Computed values

compound; space group; functional; DOS near EF (about ±0.2 eV) [states/eV per atom]
Ti3MoCo2Si3; Amm2; HSEsol+SOC; 0.373